Computed values

compound  symmetry  case  method  remark  result
Pca21 HfO₂(001) capacitor with NiO₂-terminated LaNiO₃(001) electrodes under short-circuit boundary conditions  -  8 cation planes thick, cubic perovskite LaNiO3 strained to fit the film, abrupt single-domain model, polarization counted from cubic fluorite  r2SCAN+rVV10  not checked against measurements; the electrode is strained by up to 6.6%; an electrode reconstructed; a band edge is near the Fermi level in r2SCAN+rVV10, so carriers may spill into the film  normalized out-of-plane polarization P/P_bulk in the middle of the film 97 %
wz-AlN  -  (0001)-oriented film, -1% biaxial strain  r²SCAN  the same calculation in r2SCAN+rVV10 missed its lab check  high-frequency dielectric constant perpendicular to the c axis 4.15; electronic dielectric constant along [0001] 4.36
substitutional As on Si sites at the (103)[010] symmetric tilt grain boundary of C11b-MoSi₂  -  lowest-energy site, one solute atom per 0.99 nm²  r²SCAN  -  minimum As-Mo distance from the solute 2.58 Å; minimum As-Si distance from the solute 2.66 Å; Bader charge on the As solute atom -0.57 e; volume of the Voronoi polyhedron around the As solute 14.0 Å^3
clean tungsten (110) surface  -  reaction [S]* + HfCl4 → Cl* + [S]HfCl3* at a full inhibitor layer of 1,2-ethanedithiol (bound by ethanedithiol → C2H4* + 2 S* + H2; 2.0 per nm²), 1.48 nm² slab cell, gas phase at 10 Pa  transition-state theory on rev-vdW-DF2//r2SCAN+rVV10  not checked against measurements; with estimated vibrations  log10 of the forward turnover frequency in s⁻¹ at 250 °C, neglecting the reverse reaction 4.1
alpha-quartz O₂Si  No. 154  complex formed by Mg at the Si position and a K interstitial, charge -1, atom: Mg with 4 O at 1.85 to 1.95 Å, part of the defect  r²SCAN  -  ground-state partial charge on magnesium from Bader analysis 1.67 e
amorphous In-Ga oxide (In:Ga = 1:1)  -  O atom (neighbours In at 2.09 Å (which has 6 O), In at 2.11 Å (6 O), In at 2.24 Å (5 O), In at 2.26 Å (6 O); 3.19 Å from the defect) at an O vacancy (charge +2; the missing O was bonded to 1 In and 2 Ga; nearest metals Ga at 1.9 Å, In at 2.5 Å, Ga at 2.7 Å, In at 3.4 Å and Ga at 3.5 Å), 1 eV broadening, energy scale calibrated to ZnO's measured peak  r2SCAN with a full core hole  not checked against measurements; a learned potential made the glass; includes a lasting rearrangement of the glass  O K-edge absorption cross section at the 1st of 2 peaks 0.92 Mb; O K-edge absorption cross section at the 2nd of 2 peaks 0.74 Mb
cubic PdAl intermetallic  No. 198  chemical (antisite) disorder, long-range order parameter S = 0.00, with 1 fully ordered and 0 fully disordered  LDA on PBEsol geometries  the lattice partly rebuilt itself on relaxing; a cell changed shape, which a film might not allow  DOS at E_F 0.30 states/(eV atom); energy per atom relative to the perfect crystal 0.247 eV/atom
atomic O adsorbed on Mo(110) precovered with 3.6 Br per nm²  -  1.12 nm² cell  rev-vdW-DF2  this method missed its lab check on clean surfaces  formation energy ΔE_f with respect to gaseous H₂O and H₂ -1.75 eV; adsorption energy difference from the bare surface (positive if weaker) 0.07 eV
H-Ge(100) surface (2×1, 1 H on each dimer atom)  -  etch step (*Ge)2(*GeH)GeH + H2(g) → (*Ge)2GeH2 + *GeH2 (H2 breaking the Ge-Ge dimer bond), in-plane cell area of 1.28 nm²  transition-state theory on rev-vdW-DF2//r2SCAN+rVV10  r2SCAN+rVV10 missed its lab check on barriers  log10 of the reaction rate per free site in s⁻¹ from the gas phase at 1 Torr and 25 °C -25.3; log10 of the reaction rate per free site in s⁻¹ from the gas phase at 1 Torr and 250 °C -12.0; log10 of the reaction rate per free site in s⁻¹ from the gas phase at 1 Torr and 600 °C -4.8
amorphous HfO2 with 6.7 OH per nm²  -  reaction [C6H6N]* + HfCp(NMe2)3 → NMe2* + [C6H6N]Hf(C5H5)(NMe2)2 (HfCp(NMe2)3 = (cyclopentadienyl)tris(dimethylamido)hafnium) at a full inhibitor layer of aniline (bound by aniline + OH* → C6H6N* + H2O; 4.2 per nm²), 1.19 nm² cell  optB88-vdW//r2SCAN+rVV10  not checked against measurements; from a constrained structure, not a true saddle; one patch of a glass that a learned potential made  saddle-point energy relative to the isolated reactants 2.53 eV; activation barrier from the adsorbed state 3.49 eV
an isolated pair of neutral Be and In atoms  -  lowest electronic state found, spin-unrestricted  scalar-relativistic r2SCAN  -  number of excess majority-spin electrons at a distance of 0.4 Å 1; number of excess majority-spin electrons at a distance of 0.45 Å 1; number of excess majority-spin electrons at a distance of 0.5 Å 1; number of excess majority-spin electrons at a distance of 0.6 Å 3; number of excess majority-spin electrons at a distance of 0.7 Å 3; number of excess majority-spin electrons at a distance of 0.8 Å 3
non-crystalline Al₂O₃ with 7.2 surface OH groups per square nanometer  -  reaction O-H* + Ru(tmm)(CO)3 → O-Ru(CO)3(tmm·H)* (Ru(tmm)(CO)3 = tricarbonyl(trimethylenemethane)ruthenium) at a full inhibitor layer of ethanol (bound by EtOH + OH* → C2H5O* + H2O; 5.4 per nm²), less one molecule per cell,, 1.11 nm² slab cell, gas phase at 10 Pa  transition-state theory on rev-vdW-DF2//r2SCAN+rVV10  not checked against measurements; one patch of a glass that a learned potential made; the product can fall back, so it assumes a further step that takes 1 s; the slab has a lower form; with estimated vibrations  common logarithm of the net per-site reaction rate in s⁻¹ at 150 °C, competition from other reactions ignored -34.8; common logarithm of the net per-site reaction rate in s⁻¹ at 250 °C, competition from other reactions ignored -30.8; common logarithm of the net per-site reaction rate in s⁻¹ at 350 °C, competition from other reactions ignored -28.1
NiCl(AsH₃) + Cl⁺ + 2e⁻ channel in the electron ionization of gas-phase NiCl₂(AsH₃)  -  -  PBE0-D3(BJ)//ωB97X-D3(BJ)  not checked against measurements; the double hybrid and the other functionals disagree  thermochemical threshold at 0 K 16.06 eV
aqueous cleavage of the Si-O bond of Si(OH)3-OH by acetic acid  -  1 M etchant, 3 more waters treated explicitly, associative channel, distinct from the lowest-lying path found  ωB97M-V/C-PCM//B3LYP-D4  this method missed its lab check  Gibbs energy of activation at 25 °C taken as the largest increase from the reactants or any preceding minimum 78.3 kJ/mol
germanium dangling bond back-bonded to three germanium atoms near the interface of GeO₂ with Ge(001) (model #2)  -  z = 2.3 Å into Ge, with z = 0 at interface 1  HSE06  one site in one model; one charge is only metastable; this method failed its lab check on Si and SiC  Fermi energy relative to the Ge VBM at which charge states +1 and 0 are equally stable -0.24 eV; Fermi energy relative to the Ge VBM at which charge states 0 and -1 are equally stable -0.02 eV
Ga₂O₃ (amorphous)  -  O atom (bonded to 3 Ga; 3.87 Å from the defect) at interstitial H (charge +1; as a hydroxyl; nearest metals Ga at 2.4 Å, Ga at 2.5 Å, Ga at 2.7 Å, Ga at 3.1 Å and Ga at 3.3 Å)  HSE06 on r2SCAN geometries  such values missed their lab check; a learned potential made the glass; includes a lasting rearrangement of the glass  oxygen-17 quadrupolar coupling C_Q 4.65 MHz
GaN  P63mc  wurtzite structure, in shear on (11-20) along [0001], other stresses relaxed  r²SCAN  past the first instability in r2SCAN; on a coarse k-mesh that may miss the band edges  E_g at the highest stress reached with r2SCAN 0.53 eV
gas-phase dissociation AlCl2(NHMe) → AlCl(NHMe) + Cl  -  -  CCSD(T)//ωB97X-D3(BJ)  not checked against measurements  bond dissociation energy at 0 K 5.10 eV
an isolated pair of neutral Ga and Sn atoms  -  lowest electronic state found, classical scattering by the repulsive part of the potential, by centre-of-mass energy  scalar-relativistic PBE0  not checked against measurements  diffusion cross-section Q⁽¹⁾ at E = 100 eV 4.47 Å²; diffusion cross-section Q⁽¹⁾ at E = 300 eV 2.89 Å²; diffusion cross-section Q⁽¹⁾ at E = 1000 eV 1.60 Å²; diffusion cross-section Q⁽¹⁾ at E = 3000 eV 0.838 Å²
bare Ru(0001)  -  bis(ethylcyclopentadienyl)ruthenium adsorbed on a full inhibitor layer of 1,3-dimethylimidazol-2-ylidene (bound by IMe → C5H7N2* + ½ H2; 3.8 per nm²), less one molecule per cell,, 1.57 nm² cell  transition-state theory on rev-vdW-DF2//r2SCAN+rVV10  not checked against measurements; with estimated vibrations  Arrhenius activation energy for molecular desorption (250 °C) 0.74 eV; lg(k_des/s⁻¹), molecular desorption, T = 150 °C 9.4; lg(k_des/s⁻¹), molecular desorption, T = 250 °C 11.1; lg(k_des/s⁻¹), molecular desorption, T = 350 °C 12.3
Si  -  complex formed by C at a substitutional site and a single vacancy, charge -1, spin 1/2, about Cs symmetry, nucleus: Si with 4 Si at 2.35 to 2.36 Å, 5.88 Å from the atom with the most spin  r2SCAN on HSE06 geometries  -  Voronoi spin population of the atom 0.016 electrons
O₂ group replacing one Se atom in a suspended 1T-ZrSe₂ monolayer  -  -  r2SCAN+rVV10  depends on the cell's size; the same atoms are lower as another defect; a lower bound, as the guest's own compounds aren't counted; not checked against measurements  E_f (q = 0, Zr-rich, μ_O from O₂ gas) -6.73 eV; E_f (q = 0, Se-rich, μ_O from O₂ gas) -4.49 eV
dissociation of adsorbed Si₃H₈ into adsorbed SiH₃SiHSiH₃ and H on the Co/Si-terminated CoSi(100) surface  -  -  rev-vdW-DF2  not checked against measurements; an adsorbate has partly split  ΔE_r (each adsorbed species calculated separately) -0.41 eV
loss of one H atom from adsorbed CH₃NH to the surface, forming CH₂NH* and H*, on Si-terminated Mo₃Si(110)  -  -  harmonic transition-state theory on optB88-vdW//rev-vdW-DF2  the same calculation in rev-vdW-DF2 missed its lab check on barriers  log₁₀ of the forward rate constant k_f (s⁻¹) at 200 °C 1.7; log₁₀ of the forward rate constant k_f (s⁻¹) at 300 °C 3.6; log₁₀ of the forward rate constant k_f (s⁻¹) at 400 °C 4.9; lg(k_rev/s⁻¹) at 300 °C, site-normalised, unit coverages 9.6
orthorhombic LaPtSi₂ (lanthanum platinum silicide)  No. 63  r2SCAN cell and atomic positions, with b > a > c  PBEsol  -  Sharvin conductance per unit area through the (111) plane 0.490 ×10¹⁵ S/m²
Si₂Cl₆ on bare tetragonal rutile TiO₂(110)  -  coverage 0.87 per nm², reacted: split into Si2Cl4 (on O) and 2 × Cl (on Ti), 2 Si-Cl bonds opened  r2SCAN+rVV10  not checked against measurements; depends on the slab's thickness; other products may be lower  E_ads for reactive adsorption from the gas phase (negative if exothermic) -3.23 eV
gaseous ZrCp(NMe2)3  -  name: (cyclopentadienyl)tris(dimethylamido)zirconium  ωB97X-D3(BJ)  -  net Hirshfeld charge on the Zr atom 0.59 e; Hirshfeld charge on the Cp ligand -0.06 e; minimum q_Hirshfeld among the NMe₂ ligands -0.20 e; max. Hirshfeld charge per NMe₂ ligand -0.16 e
cubic Al₂Lu intermetallic  No. 227  Lu excess of 0.2 at.%  PBEsol + transition-state theory with r2SCAN vibrations  the same calculation in r2SCAN missed its lab check on diffusion in compounds; a lower path may exist  Arrhenius activation energy of the Lu net-transport diffusion coefficient (not the tracer one) at 300 °C 1.86 eV; log10 D_Lu (cm²/s) at 100 °C, net transport, not tracer -29.5; log10 D_Lu (cm²/s) at 300 °C, net transport, not tracer -20.7; log10 D_Lu (cm²/s) at 400 °C, net transport, not tracer -18.3
perovskite SrTiO3 with 1 Ti for Sr and 1 Sr vacancy in 4 formula units  -  lowest arrangement found, stress-free, space group P1  r2SCAN+rVV10  not checked against measurements  relative contribution of O orbitals to the VB edge 0.96; Ti-projected weight of the conduction band edge 0.93; O-projected weight of the conduction band edge 0.06
interstitial hydrogen in amorphous indium gallium zinc oxide (In:Ga:Zn = 3:2:1)  -  174-atom model no. 3, E_F = E_CBM, chemical potential from ½H₂  HISS  a learned potential made the glass; the activation energy is too high, to judge by measurements  formation plus migration energy for long-range diffusion, from the lowest-energy site, charge state +1 0.63 eV
gaseous Ti(NH2)3  -  name: triamidotitanium  r2SCAN-D4//ωB97X-D3(BJ)  not checked against measurements  vertical ionization energy 6.30 eV; AIE 6.19 eV
gaseous Rh(cod)Cp  -  cod: 1,5-cyclooctadiene  ωB97M-V//PBE0-D3(BJ)  -  ground-state spin multiplicity (2S+1) 1